DFT results

With SOGGA, we obtain for Rb₂CaMgBi₂ (P-4m2, No. 115) a mh* (harmonic average over directions) of 0.662 m_e, a shear modulus (VRH average) of 10.38 GPa, a Hill-averaged Young's modulus of 26.34 GPa, an elastic stiffness constant C11 of 39.61 GPa and an elastic stiffness constant C12 of 8.59 GPa. Calculations on KNaH₄N₂ (Pm, No. 6) with HSE06 (remark: doubtful) yield a mh* (harmonic average over directions) of 2.475 m_e.